Relaxed structures from a DFT study of H2 adsorbed on Ir(111) precovered with 2.5 hfac per nm²

They can include metastable forms and reference structures, such as a clean host or a free molecule. Learned potentials proposed many of the starting structures, and made any amorphous part.

A slab (C20F24H6Ir150O8), relaxed in rev-vdW-DF2 with the first 100 atoms held:
208
Lattice="13.643 0 0 -6.8215 11.8152 0 0 0 30" pbc="T T F"
Ir 1.364 0.788 6
Ir 4.093 0.788 6
Ir 6.821 0.788 6
Ir 9.55 0.788 6
Ir 12.279 0.788 6
Ir 0 3.151 6
Ir 2.729 3.151 6
Ir 5.457 3.151 6
Ir 8.186 3.151 6
Ir 10.914 3.151 6
Ir -1.364 5.514 6
Ir 1.364 5.514 6
Ir 4.093 5.514 6
Ir 6.822 5.514 6
Ir 9.55 5.514 6
Ir -2.729 7.877 6
Ir 0 7.877 6
Ir 2.729 7.877 6
Ir 5.457 7.877 6
Ir 8.186 7.877 6
Ir -4.093 10.24 6
Ir -1.364 10.24 6
Ir 1.364 10.24 6
Ir 4.093 10.24 6
Ir 6.822 10.24 6
Ir 0 0 8.228
Ir 2.729 0 8.228
Ir 5.457 0 8.228
Ir 8.186 0 8.228
Ir 10.914 0 8.228
Ir -1.364 2.363 8.228
Ir 1.364 2.363 8.228
Ir 4.093 2.363 8.228
Ir 6.822 2.363 8.228
Ir 9.55 2.363 8.228
Ir -2.729 4.726 8.228
Ir 0 4.726 8.228
Ir 2.729 4.726 8.228
Ir 5.457 4.726 8.228
Ir 8.186 4.726 8.228
Ir -4.093 7.089 8.228
Ir -1.364 7.089 8.228
Ir 1.364 7.089 8.228
Ir 4.093 7.089 8.228
Ir 6.821 7.089 8.228
Ir -5.457 9.452 8.228
Ir -2.729 9.452 8.228
Ir 0 9.452 8.228
Ir 2.729 9.452 8.228
Ir 5.457 9.452 8.228
Ir 0 1.575 10.456
Ir 2.729 1.575 10.456
Ir 5.457 1.575 10.456
Ir 8.186 1.575 10.456
Ir 10.914 1.575 10.456
Ir -1.364 3.938 10.456
Ir 1.364 3.938 10.456
Ir 4.093 3.938 10.456
Ir 6.822 3.938 10.456
Ir 9.55 3.938 10.456
Ir -2.729 6.301 10.456
Ir 0 6.301 10.456
Ir 2.729 6.301 10.456
Ir 5.457 6.301 10.456
Ir 8.186 6.301 10.456
Ir -4.093 8.665 10.456
Ir -1.364 8.665 10.456
Ir 1.364 8.665 10.456
Ir 4.093 8.665 10.456
Ir 6.821 8.665 10.456
Ir -5.457 11.027 10.456
Ir -2.729 11.027 10.456
Ir 0 11.027 10.456
Ir 2.729 11.027 10.456
Ir 5.457 11.027 10.456
Ir 1.364 0.788 12.684
Ir 4.093 0.788 12.684
Ir 6.821 0.788 12.684
Ir 9.55 0.788 12.684
Ir 12.279 0.788 12.684
Ir 0 3.151 12.684
Ir 2.729 3.151 12.684
Ir 5.457 3.151 12.684
Ir 8.186 3.151 12.684
Ir 10.914 3.151 12.684
Ir -1.364 5.514 12.684
Ir 1.364 5.514 12.684
Ir 4.093 5.514 12.684
Ir 6.822 5.514 12.684
Ir 9.55 5.514 12.684
Ir -2.729 7.877 12.684
Ir 0 7.877 12.684
Ir 2.729 7.877 12.684
Ir 5.457 7.877 12.684
Ir 8.186 7.877 12.684
Ir -4.093 10.24 12.684
Ir -1.364 10.24 12.684
Ir 1.364 10.24 12.684
Ir 4.093 10.24 12.684
Ir 6.822 10.24 12.684
Ir -0.002 0.016 14.898
Ir 2.731 0.019 14.903
Ir -1.352 2.378 14.922
Ir 1.364 2.376 14.902
Ir 4.082 2.366 14.925
Ir 6.834 2.366 14.925
Ir 9.54 2.353 14.907
Ir -2.715 4.731 14.918
Ir 0.004 4.726 14.9
Ir 2.736 4.729 14.949
Ir 5.46 4.731 14.933
Ir 8.182 4.733 14.918
Ir -1.374 7.095 14.919
Ir 1.367 7.099 14.932
Ir 4.09 7.084 14.901
Ir 6.816 7.076 14.921
Ir 9.54 7.091 14.919
Ir -5.453 9.448 14.893
Ir -2.732 9.446 14.876
Ir -0.002 9.449 14.921
Ir 2.715 9.456 14.92
Ir 5.459 9.452 14.892
Ir -1.352 11.809 14.902
Ir 1.362 11.806 14.89
Ir 4.085 11.813 14.894
Ir 5.453 1.545 17.043
Ir 9.572 3.927 17.042
Ir -0.006 6.295 17.043
Ir -2.733 11.029 17.041
Ir 2.745 1.528 17.098
Ir 8.222 1.591 17.103
Ir 10.954 1.568 17.059
Ir -1.377 3.93 17.142
Ir 1.345 3.938 17.148
Ir 6.83 3.939 17.117
Ir 2.715 6.305 17.094
Ir 8.17 6.314 17.124
Ir -1.389 8.669 17.081
Ir 1.381 8.66 17.116
Ir 4.126 8.72 17.062
Ir 6.812 8.677 17.066
Ir -5.466 10.988 17.053
Ir 5.463 11.031 17.072
Ir 0.026 1.542 17.213
Ir 4.134 3.918 17.166
Ir -2.753 6.292 17.169
Ir 5.418 6.335 17.214
Ir -4.092 8.676 17.178
Ir -0.014 11.021 17.151
Ir 2.734 11.054 17.2
O 8.53 1.203 19.043
O 2.25 1.356 19.027
O 3.172 6.411 19.022
O -1.921 8.89 19.024
C 0.97 1.853 19.123
C 4.484 5.992 19.128
C -3.199 8.37 19.1
C 1.944 11.664 19.11
C 1.086 3.404 19.212
O 6.757 3.718 19.195
O -1.181 4.225 19.245
C 4.452 4.432 19.249
O 8.322 6.034 19.189
O 1.103 8.612 19.194
C 0.549 10.954 19.228
C -3.051 6.818 19.25
H 1.984 3.631 19.797
C 5.641 3.772 19.761
C -0.05 4.108 19.768
C 9.432 6.11 19.763
H -2.152 6.612 19.846
C 0.611 9.604 19.78
H -0.113 11.599 19.821
H 3.587 4.166 19.871
F 5.194 8.058 20.129
F -3.925 10.423 20.098
F 6.871 11.695 20.149
F 10.846 0.349 20.152
C -3.932 9.083 20.259
C 2.907 11.428 20.286
C 0.337 1.18 20.363
C 5.032 6.738 20.367
F 8.42 8.679 20.368
F 3.274 10.131 20.398
F -0.802 1.812 20.742
F 4.702 1.912 20.847
F 6.214 6.243 20.784
F 10.175 4.159 20.86
F 1.078 5.828 20.901
C 5.527 2.968 21.081
C 0.188 4.833 21.116
C 9.52 5.321 21.099
C 0.132 9.315 21.233
F -0.498 8.132 21.312
F 1.191 1.236 21.411
F 4.164 6.614 21.4
F -3.33 8.814 21.441
F 6.707 2.5 21.493
F 2.319 11.792 21.454
F 8.314 5.021 21.588
F -0.934 5.355 21.62
F -0.702 10.279 21.664
F 0.717 3.99 22.024
F -3.45 6.02 22.028
F 4.98 3.717 22.057
F 1.195 9.267 22.061
H 3.852 0.404 23.662
H -2.439 11.73 23.867

A slab (C20F24H6Ir150O8), relaxed in rev-vdW-DF2 with the first 100 atoms held:
208
Lattice="13.643 0 0 -6.8215 11.8152 0 0 0 30" pbc="T T F"
Ir 1.364 0.788 6
Ir 4.093 0.788 6
Ir 6.821 0.788 6
Ir 9.55 0.788 6
Ir 12.279 0.788 6
Ir 0 3.151 6
Ir 2.729 3.151 6
Ir 5.457 3.151 6
Ir 8.186 3.151 6
Ir 10.914 3.151 6
Ir -1.364 5.514 6
Ir 1.364 5.514 6
Ir 4.093 5.514 6
Ir 6.822 5.514 6
Ir 9.55 5.514 6
Ir -2.729 7.877 6
Ir 0 7.877 6
Ir 2.729 7.877 6
Ir 5.457 7.877 6
Ir 8.186 7.877 6
Ir -4.093 10.24 6
Ir -1.364 10.24 6
Ir 1.364 10.24 6
Ir 4.093 10.24 6
Ir 6.822 10.24 6
Ir 0 0 8.228
Ir 2.729 0 8.228
Ir 5.457 0 8.228
Ir 8.186 0 8.228
Ir 10.914 0 8.228
Ir -1.364 2.363 8.228
Ir 1.364 2.363 8.228
Ir 4.093 2.363 8.228
Ir 6.822 2.363 8.228
Ir 9.55 2.363 8.228
Ir -2.729 4.726 8.228
Ir 0 4.726 8.228
Ir 2.729 4.726 8.228
Ir 5.457 4.726 8.228
Ir 8.186 4.726 8.228
Ir -4.093 7.089 8.228
Ir -1.364 7.089 8.228
Ir 1.364 7.089 8.228
Ir 4.093 7.089 8.228
Ir 6.821 7.089 8.228
Ir -5.457 9.452 8.228
Ir -2.729 9.452 8.228
Ir 0 9.452 8.228
Ir 2.729 9.452 8.228
Ir 5.457 9.452 8.228
Ir 0 1.575 10.456
Ir 2.729 1.575 10.456
Ir 5.457 1.575 10.456
Ir 8.186 1.575 10.456
Ir 10.914 1.575 10.456
Ir -1.364 3.938 10.456
Ir 1.364 3.938 10.456
Ir 4.093 3.938 10.456
Ir 6.822 3.938 10.456
Ir 9.55 3.938 10.456
Ir -2.729 6.301 10.456
Ir 0 6.301 10.456
Ir 2.729 6.301 10.456
Ir 5.457 6.301 10.456
Ir 8.186 6.301 10.456
Ir -4.093 8.665 10.456
Ir -1.364 8.665 10.456
Ir 1.364 8.665 10.456
Ir 4.093 8.665 10.456
Ir 6.821 8.665 10.456
Ir -5.457 11.027 10.456
Ir -2.729 11.027 10.456
Ir 0 11.027 10.456
Ir 2.729 11.027 10.456
Ir 5.457 11.027 10.456
Ir 1.364 0.788 12.684
Ir 4.093 0.788 12.684
Ir 6.821 0.788 12.684
Ir 9.55 0.788 12.684
Ir 12.279 0.788 12.684
Ir 0 3.151 12.684
Ir 2.729 3.151 12.684
Ir 5.457 3.151 12.684
Ir 8.186 3.151 12.684
Ir 10.914 3.151 12.684
Ir -1.364 5.514 12.684
Ir 1.364 5.514 12.684
Ir 4.093 5.514 12.684
Ir 6.822 5.514 12.684
Ir 9.55 5.514 12.684
Ir -2.729 7.877 12.684
Ir 0 7.877 12.684
Ir 2.729 7.877 12.684
Ir 5.457 7.877 12.684
Ir 8.186 7.877 12.684
Ir -4.093 10.24 12.684
Ir -1.364 10.24 12.684
Ir 1.364 10.24 12.684
Ir 4.093 10.24 12.684
Ir 6.822 10.24 12.684
Ir 0.007 0.003 14.949
Ir 2.731 0.006 14.933
Ir 5.45 0.003 14.919
Ir 8.199 0.003 14.918
Ir 4.09 2.35 14.92
Ir -1.363 2.373 14.927
Ir 1.362 2.36 14.897
Ir 6.811 2.364 14.916
Ir 9.54 2.37 14.919
Ir -0.014 4.733 14.917
Ir 2.73 4.727 14.89
Ir 5.462 4.723 14.891
Ir 8.183 4.72 14.876
Ir 10.91 4.723 14.922
Ir -4.08 7.083 14.905
Ir -1.368 7.079 14.892
Ir 1.357 7.087 14.893
Ir 4.093 7.106 14.897
Ir 6.825 7.109 14.904
Ir -0.011 9.442 14.908
Ir -2.719 9.454 14.926
Ir 2.741 9.468 14.921
Ir 5.457 9.466 14.902
Ir 8.175 9.457 14.928
Ir 4.097 11.814 14.899
Ir 10.909 1.568 17.041
Ir 8.182 6.3 17.042
Ir -4.098 8.634 17.049
Ir 0.021 11.012 17.042
Ir -0.016 1.583 17.087
Ir 5.443 1.58 17.121
Ir -1.35 3.935 17.106
Ir 9.524 3.943 17.089
Ir 1.396 3.998 17.057
Ir 4.084 3.951 17.063
Ir 2.737 6.305 17.071
Ir 5.451 6.263 17.052
Ir 6.838 8.617 17.1
Ir -1.332 8.68 17.101
Ir 1.405 8.657 17.059
Ir -2.726 11.024 17.125
Ir 2.717 11.018 17.142
Ir 5.44 11.028 17.15
Ir 2.692 1.617 17.199
Ir 8.167 1.564 17.161
Ir 6.817 3.94 17.171
Ir -2.744 6.289 17.164
Ir 0.006 6.334 17.203
Ir 4.119 8.632 17.214
Ir -5.422 11.018 17.17
O 0.451 1.745 19.009
O 8.962 4.178 19.029
O -1.052 8.298 19.045
O 6.339 8.437 19.029
C 1.761 1.321 19.109
C 7.697 3.628 19.094
C -0.787 6.952 19.115
C 5.06 8.942 19.125
O 5.618 1.251 19.174
C 7.872 2.079 19.242
O -1.568 3.871 19.174
C -2.167 6.202 19.239
C 5.185 10.492 19.213
O -2.828 10.811 19.213
O 2.921 11.322 19.247
C -5.111 11.578 19.245
C 6.721 1.356 19.755
H 8.773 1.889 19.839
C -2.032 4.855 19.794
H 6.086 10.709 19.799
C -3.937 10.914 19.783
C 4.053 11.204 19.767
H -2.835 6.824 19.851
H -5.987 11.343 19.86
F 6.754 5.63 20.02
F 2.404 3.41 20.093
C 6.926 4.312 20.246
F 4.097 6.989 20.153
F 1.256 7.552 20.172
C 2.323 2.082 20.33
C 0.188 6.745 20.287
F 5.696 3.764 20.424
F 0.632 5.471 20.368
C 4.424 8.279 20.369
F 3.546 1.653 20.691
F 3.307 8.938 20.767
F 11.99 1.139 20.864
F 0.671 11.254 20.898
C 11.121 0.129 21.105
C 6.809 0.589 21.103
H 8.312 7.173 21.075
C -4.038 10.234 21.178
C -2.362 4.525 21.28
F -3.12 9.267 21.309
F -5.268 9.693 21.328
F 1.503 1.908 21.396
F 10.399 3.511 21.354
F 7.595 4.18 21.414
F 5.293 8.307 21.405
F -0.421 7.041 21.465
F 5.6 0.274 21.579
F 10 0.64 21.623
H 8.777 6.947 21.616
F -1.24 4.141 21.918
F -2.878 5.587 21.921
F 7.453 1.323 22.027
F 4.861 11.121 22.011
F -3.863 11.136 22.162
